Computed values

reaction cyclo[CH2CH2CH2CHCHCH]* → chd* + H* on Si-terminated C49-TiSi2(021) (axes a < c < b), chd: 1,3-cyclohexadiene by harmonic transition-state theory on rev-vdW-DF2 (remark: this method missed its lab check on barriers) -> log₁₀(k_−1/s⁻¹), reverse step, per site with θ = 1 for each reacting adsorbate, T = 300 °C 4.9
WOCl₂(ads) → WCl₂(ads) + O(ads) on Si-terminated tetragonal WSi₂(112) by harmonic transition-state theory on rev-vdW-DF2 (remark: this method missed its lab check on barriers; the surface itself rearranges) -> log₁₀(k_−1/s⁻¹), reverse step, per site with θ = 1 for each reacting adsorbate, T = 300 °C 2.4
splitting off of C from adsorbed CNH, leaving adsorbed NH, on Si-terminated tetragonal MoSi₂(112) by harmonic transition-state theory on r2SCAN+rVV10//rev-vdW-DF2 (remark: the same calculation in rev-vdW-DF2 missed its lab check on barriers; the surface itself rearranges; the barrier may be too low, as DFT didn't follow the whole path) -> log₁₀(k_−1/s⁻¹), reverse step, per site with θ = 1 for each reacting adsorbate, T = 300 °C 2.6
Mo(HI)NI* → MoNI* + HI* on the Mo/N-terminated β-Mo₂N(001) surface by harmonic transition-state theory on RPBE//rev-vdW-DF2 (remark: no saddle, and the path may rise further; a reactant or product has no intact minimum) -> log₁₀(k_−1/s⁻¹), reverse step, per site with θ = 1 for each reacting adsorbate, T = 300 °C 7.3
Nb(CH₃)* → Nb* + CH₃* step on silicon-terminated NbSi₂(101̄2) by harmonic transition-state theory on RPBE//rev-vdW-DF2 (remark: the surface itself rearranges; the saddle has no imaginary mode on a rigid slab; an earlier saddle may be higher; the saddle is mainly another motion than the bond's breaking) -> log₁₀(k_−1/s⁻¹), reverse step, per site with θ = 1 for each reacting adsorbate, T = 300 °C 8.9
H atom transfer from adsorbed SiHF to the Si-terminated TaSi₂(101̄2) surface, leaving SiF* by harmonic transition-state theory on rev-vdW-DF2 (remark: this method missed its lab check on barriers) -> log₁₀(k_−1/s⁻¹), reverse step, per site with θ = 1 for each reacting adsorbate, T = 300 °C 10.8
decomposition of adsorbed SiH₃SiH₂ to adsorbed SiH₃ and adsorbed SiH₂ on Co/Si-terminated CoSi₂(110) by harmonic transition-state theory on RPBE//rev-vdW-DF2 (remark: the barrier may be far too high, as the path may not begin at the reactant's lowest pose; an earlier saddle may be higher) -> log₁₀(k_−1/s⁻¹), reverse step, per site with θ = 1 for each reacting adsorbate, T = 300 °C 7.9
dissociation of adsorbed BHF₂ into adsorbed BF₂ and H on Rh(111) by harmonic transition-state theory on rev-vdW-DF2 (remark: this method missed its lab check on barriers; no saddle, as the path falls straight to the products; a reactant or product has no intact minimum) -> log₁₀(k_−1/s⁻¹), reverse step, per site with θ = 1 for each reacting adsorbate, T = 300 °C 5.3
the reaction Al(CH3CH(CH2)CH3)2(Cp)* → Al(CH3CH(CH2)CH3)(Cp)* + CH3CH(CH2)CH3* on Al/Co-terminated CoAl(110) by harmonic transition-state theory on RPBE//rev-vdW-DF2 (remark: the program warned about an electronic state) -> log₁₀(k_−1/s⁻¹), reverse step, per site with θ = 1 for each reacting adsorbate, T = 300 °C 2.1
reaction Al(iPr-amd)(C2H5)2* → Al(iPr-amd)(C2H5)* + C2H5* on Al/Ni-terminated NiAl(110), iPr-amd: N,N'-diisopropylacetamidinate by harmonic transition-state theory on RPBE//rev-vdW-DF2 -> log₁₀(k_−1/s⁻¹), reverse step, per site with θ = 1 for each reacting adsorbate, T = 300 °C 3.9, log10 of the fraction of gas-phase collisions with the surface that lead to reaction at 300 °C -22.9
the reaction MoO(CH3)Cl2* → MoOCl2* + CH3* on Mo(110) by harmonic transition-state theory on r2SCAN+rVV10//rev-vdW-DF2 (remark: the same calculation in rev-vdW-DF2 missed its lab check on barriers; the barrier may be far too high, as the path may not begin at the reactant's lowest pose; further bonds break past the saddle) -> log₁₀(k_−1/s⁻¹), reverse step, per site with θ = 1 for each reacting adsorbate, T = 300 °C 5.9
the reaction TiCl4* + AlCl2* → AlCl3* + TiCl3* on Al-terminated γ-TiAl(110) by harmonic transition-state theory on r2SCAN+rVV10//rev-vdW-DF2 (remark: the same calculation in rev-vdW-DF2 missed its lab check on barriers; the energy of spin polarization is rev-vdW-DF2's; the slab's lower magnetic state isn't used) -> log₁₀(k_−1/s⁻¹), reverse step, per site with θ = 1 for each reacting adsorbate, T = 300 °C 11.6
the reaction cyclo[C(CH2CH3)(SiI)CHCHCHCH]* → (EtCp)* + SiI* on Ni-terminated δ-Ni2Si(100) (axes b < a < c) by harmonic transition-state theory on optB88-vdW//rev-vdW-DF2 (remark: the same calculation in rev-vdW-DF2 missed its lab check on barriers; a bond is so stretched that an adsorbate may be little more than its pieces; only an estimate, as no saddle converged) -> log₁₀(k_−1/s⁻¹), reverse step, per site with θ = 1 for each reacting adsorbate, T = 300 °C 3.0
dissociation of AlH(hfac)* into AlH* and hfac* on Ir(111), hfac: hexafluoroacetylacetonate by harmonic transition-state theory on optB88-vdW//rev-vdW-DF2 (remark: the same calculation in rev-vdW-DF2 missed its lab check on barriers) -> log₁₀(k_−1/s⁻¹), reverse step, per site with θ = 1 for each reacting adsorbate, T = 300 °C 11.1
the reaction Al(CH3)2* + TaBr5* → Al(CH3)2Br* + TaBr4* on Al-terminated Al3Ta(110) by harmonic transition-state theory on rev-vdW-DF2 (remark: this method missed its lab check on barriers) -> log₁₀(k_−1/s⁻¹), reverse step, per site with θ = 1 for each reacting adsorbate, T = 300 °C 0.2
loss of one H atom from adsorbed H₂O to the Ru(101̄5) surface, leaving OH* and H*, at an oxygen precoverage of 13.3 atoms per nm², 1.35 nm² of surface per periodic cell by harmonic transition-state theory on RPBE//rev-vdW-DF2 (remark: the layer rearranges into a higher form than its reference, and a lower one may exist; the barrier may be too high, as the path starts above the reactants' lowest state; the search may have missed a lower arrangement of the layer) -> log₁₀(k_−1/s⁻¹), reverse step, per site with θ = 1 for each reacting adsorbate, T = 300 °C 10.0